First-principles data

Within PET-OMAD-S+D3(BJ) (machine-learned potential), AgBa2LiP2 (space group #187) is found to have a C44 of 35.83 GPa, a Poisson's ratio from the Hill-averaged bulk and shear moduli of 0.231, a polycrystalline longitudinal sound velocity of 4.357 km/s, an isotropic aggregate VS of 2.578 km/s and a Debye characteristic temperature from elastic data of 296.0 K.

Within HSE06, AlIrMgRh (space group #216) is found to have a C44 of 111.8 GPa, a Poisson's ratio from the Hill-averaged bulk and shear moduli of 0.255, a polycrystalline longitudinal sound velocity of 5.728 km/s, an isotropic aggregate VS of 3.287 km/s and a Debye characteristic temperature from elastic data of 454.0 K.

Within PET-MAD-S 1.6 (machine-learned potential), AlCuIr2 (space group #99) is found to have a C44 of 166.7 GPa, a Poisson's ratio from the Hill-averaged bulk and shear moduli of 0.309, a polycrystalline longitudinal sound velocity of 4.888 km/s, an isotropic aggregate VS of 2.568 km/s and a Debye characteristic temperature from elastic data of 361.2 K.

Within PET-OMat-S (machine-learned potential), BiIn2PdSn (space group #156) is found to have a C44 of 18.58 GPa, a Poisson's ratio from the Hill-averaged bulk and shear moduli of 0.405, a polycrystalline longitudinal sound velocity of 2.724 km/s, an isotropic aggregate VS of 1.087 km/s and a Debye characteristic temperature from elastic data of 122.1 K.

Within PBEsol, TiPtCuIn (space group F-43m) is found to have a C44 of 82.24 GPa and a Poisson's ratio from the Hill-averaged bulk and shear moduli of 0.414.

Within PET-OMat-S (machine-learned potential), LaScNi4In2 (space group P-6m2) is found to have a C44 of 32.18 GPa, a Poisson's ratio from the Hill-averaged bulk and shear moduli of 0.334, a polycrystalline longitudinal sound velocity of 4.218 km/s, an isotropic aggregate VS of 2.106 km/s and a Debye characteristic temperature from elastic data of 268.9 K.

AuCoIn4 (space group #123) was studied in PET-OMat-S (machine-learned potential), where its C44 equals 21.55 GPa, its Poisson's ratio from the Hill-averaged bulk and shear moduli equals 0.364, its polycrystalline longitudinal sound velocity equals 3.393 km/s, its isotropic aggregate VS equals 1.570 km/s and its Debye characteristic temperature from elastic data equals 187.4 K.

Within PET-MAD-S 1.6+D3(BJ) (machine-learned potential), Ag2CsF6Rh (space group #148) is found to have a C44 of 10.21 GPa, a Poisson's ratio from the Hill-averaged bulk and shear moduli of 0.398, a polycrystalline longitudinal sound velocity of 3.107 km/s, an isotropic aggregate VS of 1.281 km/s and a Debye characteristic temperature from elastic data of 166.4 K.

N8Sc5Y3 (space group #99) was studied in PET-MAD-S 1.6 (machine-learned potential), where its C44 equals 141.1 GPa, its Poisson's ratio from the Hill-averaged bulk and shear moduli equals 0.167, its polycrystalline longitudinal sound velocity equals 8.419 km/s, its isotropic aggregate VS equals 5.325 km/s and its Debye characteristic temperature from elastic data equals 748.0 K.

Within PBEsol, CdAlBiTe (space group R3m) is found to have a C44 of 16.05 GPa, a Poisson's ratio from the Hill-averaged bulk and shear moduli of 0.309, a polycrystalline longitudinal sound velocity of 3.329 km/s, an isotropic aggregate VS of 1.749 km/s and a Debye characteristic temperature from elastic data of 181.6 K.

Al3As2InSb2 (space group #156) was studied in PET-MAD-S 1.6 (machine-learned potential), where its C44 equals 24.89 GPa, its Poisson's ratio from the Hill-averaged bulk and shear moduli equals 0.282, its HV (empirical estimate) equals 4.407 GPa, its polycrystalline longitudinal sound velocity equals 4.635 km/s, its isotropic aggregate VS equals 2.555 km/s and its Debye characteristic temperature from elastic data equals 281.4 K.

Ta3TiW4 (space group #123) was studied in PET-OMAD-S (machine-learned potential), where its C44 equals 46.83 GPa, its Poisson's ratio from the Hill-averaged bulk and shear moduli equals 0.397, its polycrystalline longitudinal sound velocity equals 4.084 km/s, its isotropic aggregate VS equals 1.687 km/s and its Debye characteristic temperature from elastic data equals 224.2 K.

Cu3PdPt2 (space group #123) was studied in EAM (force field) (remark: doubtful: it relaxed to a cell whose proportions differ from the given one's by over 8%), where its C44 equals 78.98 GPa, its Poisson's ratio from the Hill-averaged bulk and shear moduli equals 0.367, its polycrystalline longitudinal sound velocity equals 4.032 km/s, its isotropic aggregate VS equals 1.849 km/s and its Debye characteristic temperature from elastic data equals 264.2 K.

Cu2MgSnTe4 (space group #121) was studied in PET-OMat-S (machine-learned potential), where its C44 equals 23.49 GPa, its Poisson's ratio from the Hill-averaged bulk and shear moduli equals 0.323, its polycrystalline longitudinal sound velocity equals 3.516 km/s, its isotropic aggregate VS equals 1.797 km/s and its Debye characteristic temperature from elastic data equals 191.4 K.

InZr2 (space group #194) was studied in MACE-MPA-0 (machine-learned potential), where its C44 equals 47.47 GPa, its Poisson's ratio from the Hill-averaged bulk and shear moduli equals 0.290, its polycrystalline longitudinal sound velocity equals 4.680 km/s, its isotropic aggregate VS equals 2.545 km/s and its Debye characteristic temperature from elastic data equals 300.0 K.

Within MACE-MPA-0 (machine-learned potential), PtY3Zn2 (space group #123) is found to have a C44 of 36.63 GPa, a Poisson's ratio from the Hill-averaged bulk and shear moduli of 0.293, a polycrystalline longitudinal sound velocity of 3.884 km/s, an isotropic aggregate VS of 2.101 km/s and a Debye characteristic temperature from elastic data of 247.9 K.